{"compound": "H atom elimination from TaHCl3 upon gas-phase electron capture to leave the TaCl3⁻ anion", "method": "ωB97M-V//ωB97X-D3(BJ)", "remark": "not checked against measurements; a ground state's spin is unsure", "thermodynamic threshold (T = 0 K) [eV]": 1.52}